First-principles data

(-111) face of bare monoclinic HfO2, ordered monolayer of the phosphonic acid C10H6F17O3P (R-PO(OH)2 → RPO3H* + H*, R = 1H,1H,2H,2H-perfluorodecyl, H* on a surface anion), 3.44 molecules per nm², 3 per cell by rev-vdW-DF2 (remark: not checked against measurements) -> ΔE_rxn per molecule (vs uncoated surface + gas, negative if favourable) -3.68 eV, energy change per unit area on reaction of the gas with the uncoated surface (negative if energy is released) -12.6 eV/nm²
clean alpha-Al2O3 (0001), ordered monolayer of the carboxylic acid C13H10O2 (R-COOH → RCOO* + H*, R = biphenyl-4-yl, H* on a surface anion), 3.41 molecules per nm², 2 per cell by BEEF-vdW on rev-vdW-DF2 geometries (remark: not checked against measurements) -> ΔE_rxn per molecule (vs uncoated surface + gas, negative if favourable) -2.78 eV